{"compound": "amorphous In-Zn-O with In:Zn = 1:5", "system": "Zn atom (bonded to 4 O; 3.44 Å from the defect) at an O vacancy holding one H (charge +1; as H on metal; the missing O was bonded to 1 In and 3 Zn; nearest metals Zn at 2.1 Å, Zn at 2.2 Å, Zn at 2.4 Å, In at 2.4 Å and Zn at 3.1 Å)", "method": "r²SCAN", "remark": "such values missed their lab check; a learned potential made the glass", "QCC C_Q for Zn-67 [MHz]": 29.3, "asymmetry parameter η of the electric field gradient tensor": 0.29}
{"compound": "amorphous In-Zn-O with In:Zn = 1:3", "system": "Zn atom (bonded to 4 O at 1.90 to 2.03 Å) (the higher in coupling of 2 such), quenched sample no. 7, free of defects", "method": "r²SCAN with semicore states", "remark": "such values missed their lab check; a learned potential made the glass; the sign means little, as η is near 1", "QCC C_Q for Zn-67 [MHz]": 16.4}